crystal	space group	method	remark	energy of mixing from ScAgZrS4 and ScAgHfS4 in the Imma structure [meV/atom]
Ag$_{2}$HfS$_{8}$Sc$_{2}$Zr	C2/m, no. 12	SCAN	doubtful: it includes the strain energy of another functional's geometry	0.009